Ra3Er2O5I2 [I4/mmm] was studied in HSE06 (remark: 4f levels left out), where its calculated direct gap E_g^dir equals 5.06 eV.

Within r2SCAN, the Zr-Ru-Ga compound Zr2RuGa3 [P63/mmc, No. 194] is found to have a maximum local moment m_max of 0.24 μB, a saturation magnetic polarisation J_s of 0.09 T, a magnitude of the spin polarisation of the Fermi-level density of states of 53 % and an energy of the lowest non-ferromagnetic order relative to the ferromagnetic state of 8 meV per magnetic atom.

barium calcium molybdenum oxide (Ba2CaMoO6) [Fm-3m, No. 225] was studied in r2SCAN, where its enthalpy of formation equals -2.95 eV/atom.

Ba2ZnSi2O7 [C2/c, No. 15] was studied in r2SCAN+rVV10, where its volumetric mass density equals 4.78 g/cc, its signed distance to the hull of all other phases (positive above) equals -25 meV per atom and its cohesive energy E_c equals 6.00 eV/atom. In experiments on Ba2ZnSi2O7 (C2/c), the density is 4.75 g/cm³ (Eu-doped).